{"formula": "SiO2(101) (α-cristobalite, 4.9 single silanols/nm²)", "case": "band of the torsion of OH bonded to Hf (one mode per cell) at the reacting site after the step O-Hf(OMe)3* + H2O → O-Hf(OH)(OMe)2* + MeOH (earlier: Hf(OMe)4 monomer binds at O-H and loses OMe as MeOH), A_cell = 1.6 nm²", "xc": "r2SCAN+rVV10", "remark": "such values missed their lab check in r2SCAN+rVV10; the product may have lower forms; less sure, as it couples to atoms that were held", "band position (harmonic approximation) [1/cm]": 457, "harmonic frequency with H replaced by D [1/cm]": 350}